Calculated properties

Formula, Symmetry, System, Functional, Remark, Result, experiment
Hg8Zn4Se6TeS5, Cm, -, DFT-r2SCAN, -, ΔE_mix vs. P3m1 Hg4Zn2Se3Te3 and P3m1 Hg4Zn2Se3S3 5.133 meV per atom, -
Ba6CaMg, -, "(100) film, thickness ≈ 10 Å, indexed as {110} in the underlying tetragonal cell", DFT-HSE06, doubtful: this k-mesh is coarse for a metal, work function Φ 2.4 eV, -
Fe7Rh, Im-3m, "neutral Rh-site vacancy, calculated in a cell of 32 atoms", DFT-r2SCAN, -, density of states within about 0.4 eV of the Fermi energy 0.631 states/eV per atom; spin polarisation in the vicinity of the Fermi level -59.06 %; net magnetic moment of the simulation cell (spin only) 80.25 μ_B; largest atomic spin magnetic moment 3.038 μ_B, -
Nb2AlC MAX phase, -, "Ni replacing Al, on 1 of 8 sublattice sites", mBEEF, -, density of states within about 0.4 eV of the Fermi energy 0.433 states/eV per atom, -
8H-ZnS, P63mc, "Re substituting for Zn (site 2 of 4), 1 in 24", DFT-HSE06, doubtful, calculated largest gap near EF 1.143 eV, "undoped ZnS (8H, P63mc): band gap = 3.83 eV"
La2WMoC3, Cm, "B replacing C (next to 1 Mo and 1 W), x_B = 16.7%", r²SCAN+SOC, -, density of states within about 0.4 eV of the Fermi energy 0.507 states/eV per atom, -
CdHg2STe2, Cm, -, TM, -, calculated energy separation between the highest filled and lowest empty states 0.055 eV, -
Mg2Rh2Zn, P4/mbm, -, DFT-HSE06, -, calculated energy band gap 0.0 eV, -